* V-for-Zr substitution in amorphous Ru₅₀Zr₅₀, averaged over the different sites: r2SCAN (remark: a learned potential made the glass) net Bader charge of V 0.90 e, volume of the Bader basin of V 12.1 Å³, m_V 0.2 μB, NN distance around V 2.26 angstrom
* OH-terminated α-cristobalite SiO₂(101) bearing 4.9 single Si–OH groups per square nanometer, V atom (in Cl2H2NV; bonded to N and 2 Cl, and to O of the surface) of the adsorbed product of the step O-VCl3* + NH3 → O-VCl2(NH2)* + HCl (earlier: VCl4 binds at O-H and loses Cl as HCl), adsorbed at an areal density of 0.61/nm²: r²SCAN on r²SCAN+rVV10 geometries (remark: the product may have lower forms) ground-state QTAIM charge of V 1.92 e, ground-state μ_spin(V) 1.02 μB
* TiAlN₂ in No. 141, vanadium replacing Al, atomically ordered alloy: r2SCAN V Bader charge 1.51 e, V site moment, m(V) 1.20 μB, trace of the relaxation volume tensor 0.9 Å³, nearest V–N separation 2.07 angstrom